| formula | symmetry | system | theory | remark | result |
|---|---|---|---|---|---|
| ordered MoS$_{0.5}$Se$_{1.5}$ | Cm | under 0.5 GPa | r2SCAN+rVV10 | - | volume 20.5 Å3/atom |
| Sn4Zn2S3Se3 | C2/m | at 3 GPa | PBEsol | - | volume 21.4 Å3/atom |
| W2Pd3Pt3 | C222 | - | PET-OMat-S (machine-learned potential) | without LO-TO splitting | ω$_{max}$(Γ) 212 cm^-1 |
| CaAu5Pb2 | Immm | - | r²SCAN | - | formation energy -0.29 eV atom⁻¹ |
| Ag2InGaO4 | P312 | - | PBEsol | - | formation energy -1.20 eV atom⁻¹ |
| CoIrMo$_{4}$Si$_{2}$ | P$\bar{4}$m2 | - | HSE06 | - | total magnetic moment per atom 0.22 μ_B/atom |
| As$_{2}$KMg$_{4}$P | P4/mmm | under 1 GPa | TASK | - | hole conductivity effective mass (directional harmonic mean) 0.671 m0 |
| InRh$_{2}$Ta$_{2}$ | I4/mmm | - | LDA | - | density of states within about 0.2 eV of the Fermi energy 0.826 states/eV per atom |
| C$_{4}$H$_{9}$PO$_{4}$S | Pc | - | HSE06+D3(BJ) | - | calculated band gap E$_{g}$ 5.34 eV |
| Cl$_{6}$CuNi | R$\bar{3}$ | - | SevenNet-0 (machine-learned potential) | - | formation energy -0.33 eV atom⁻¹ |
| CdCu$_{4}$Sc | F$\bar{4}$3m | - | HSE06 | - | compression modulus 107 GPa |
| Rh7Ag | Fm-3m | - | PET-OMAD-S (machine-learned potential) | - | formation energy 0.15 eV atom⁻¹ |